DFT results

baddeleyite (zirconia), O–Hf complex (O_i–Hf_Zr), charge -1, spin 1/2, about C1 symmetry, nucleus: O with 3 Zr at 2.05 to 2.16 Å, 2.51 Å from the atom with the most spin by DD-PBE0 on HSE06 geometries (remark: this charge is never the stable one; the sign means little, as η is near 1) -> ¹⁷O CQ 0.88 MHz
α-alumina [R-3c], Cu–Ca complex (Cu_i–Ca_Al), charge -1, spin 1/2, about C3 symmetry, nucleus: O with 4 Al at 1.80 to 2.00 Å, 4.42 Å from the atom with the most spin, mean of 3 alike by PBEsol on HSE06 geometries (remark: this charge is never the stable one; the sign means little, as η is near 1) -> ¹⁷O CQ -2.02 MHz
hafnium oxide (HfO2) [Pca21], N–N complex (N_O–N_O), charge +3, spin 1/2, on the O site with 3 Hf at a mean 2.10 Å and the O site with 4 Hf at a mean 2.18 Å, about C1 symmetry, nucleus: O with 3 Hf at 2.02 to 2.10 Å, 2.87 Å from the atom with the most spin by HSE06 (remark: the electron may be partly the host's own; the sign means little, as η is near 1) -> ¹⁷O CQ 1.03 MHz, asymmetry of the EFG tensor 0.93
ordered Hf0.5Zr0.5O2 [Pc], Sr–F complex (Sr_Hf–F_O), polar orthorhombic phase, Hf and Zr in alternate (001) planes, charge 0, spin 1/2, on the O site with 2 Hf and 1 Zr at a mean 2.11 Å, about C1 symmetry, nucleus: O with 2 Hf at 2.05 to 2.13 Å and 1 Zr at 2.17 Å, 2.71 Å from the atom with the most spin by r²SCAN on HSE06 geometries (remark: this charge is never the stable one; the defect's images may have set the spin's place) -> ¹⁷O CQ 0.86 MHz, N↑ − N↓ in the atom's Voronoi cell 0.043 electrons